L12 SnPt3 [#221], gallium replacing tin (GaSn), 1 out of 8 by DFT-HSE06 -> substitution energy -0.22 eV
Sn4Au3Sr2Ge [#21], silver replacing gold (AgAu) (5-fold site), 1 out of 9 by DFT-HSE06 -> substitution energy 0.60 eV
ordered In0.5Al0.5P [#39], cadmium replacing indium (CdIn) (site 1 of 2), 1 out of 8 by r2SCAN+rVV10+SOC (remark: doubtful) -> substitution energy 1.27 eV
KNaC2 [Pnma], Cs substituting for K, 1 in 8 by DFT-PBEsol -> substitution energy 0.27 eV
B2 PdMn, lead replacing manganese (PbMn), 1 out of 16 by DFT-r2SCAN -> substitution energy 0.81 eV
MgAl2O4 (magnesium aluminate) [#141], germanium replacing magnesium (GeMg), 1 out of 4 by DFT-PBEsol -> substitution energy 5.37 eV
RuO2 (ruthenium dioxide) [#205], nickel replacing ruthenium (NiRu), 1 out of 16 by DFT-HSE06 -> substitution energy 1.39 eV
Cs2Cd2AsBi [#99], gallium replacing cadmium (GaCd), 1 out of 8 by vdW-DF-C09 (remark: doubtful: it includes the strain energy of another functional's geometry) -> substitution energy 0.18 eV
AuPt3Hf4 [#6], palladium replacing gold (PdAu), 1 out of 4 by DFT-HSE06 (remark: doubtful: it includes the strain energy of another functional's geometry) -> substitution energy -0.55 eV
In3S4 [#141], tin replacing indium (SnIn) (6-fold site), 1 out of 12 by MS1 (remark: doubtful: it includes the strain energy of another functional's geometry) -> substitution energy 0.18 eV
Y3NiAl3Ge2 [P31m], Ga substituting for Ge, 1 in 6 by DFT-r2SCAN -> substitution energy 0.28 eV
BiBa3O [#166], silicon replacing bismuth (SiBi), 1 out of 7 by DFT-r2SCAN -> substitution energy 1.56 eV
Zn2MgSSe2 [#44], chlorine replacing selenium (ClSe) (next to 4 Zn), 1 out of 10 by DFT-HSE06 (remark: doubtful: it includes the strain energy of another functional's geometry) -> substitution energy 1.75 eV
Cu2Ni3Y [#191], aluminum replacing nickel (AlNi), 1 out of 18 by DFT-r2SCAN -> substitution energy -0.98 eV
La2ZnTiO6 (lanthanum zinc titanate) [#14], scandium replacing lanthanum (ScLa), 1 out of 8 by vdW-DF-cx (remark: doubtful: it includes the strain energy of another functional's geometry) -> substitution energy 1.08 eV
ZnTiSiO5 [Cc], Al substituting for Si, 1 in 4 by DFT-r2SCAN -> substitution energy 2.40 eV
FeZr5Sb3 [#193], bismuth replacing antimony (BiSb), 1 out of 12 by PET-OMat-S (machine-learned potential) -> substitution energy 0.88 eV
SnPbS2 [#166], aluminum replacing tin (AlSn), 1 out of 7 by rVV10 (remark: doubtful: it includes the strain energy of another functional's geometry) -> substitution energy 0.23 eV
Pb2NaO6I [#14], chlorine replacing oxygen (ClO) (site 1 of 3), 1 out of 24 by DFT (LDA) (remark: doubtful: it includes the strain energy of another functional's geometry) -> substitution energy 1.46 eV
InScTe3 [#9], arsenic replacing tellurium (AsTe) (next to 1 In and 2 Sc), 1 out of 18 by DFT-HSE06 (remark: doubtful: it includes the strain energy of another functional's geometry) -> substitution energy 1.73 eV
Th2S2SeH2, bismuth replacing selenium (BiSe) in a sheet, 1 out of 4 by PET-OMat-S (machine-learned potential) -> substitution energy 3.01 eV
AgMoZr6 [#12], tungsten replacing molybdenum (WMo), 1 out of 4 by PET-OMat-S (machine-learned potential) -> substitution energy 0.41 eV
monoclinic TaBiBa2O6, lithium replacing bismuth (LiBi), 1 out of 4 by DFT-HSE06 -> substitution energy -0.40 eV
CuCNS [#186], niobium replacing copper (NbCu), 1 out of 8 by SevenNet-0 (machine-learned potential) -> substitution energy -0.58 eV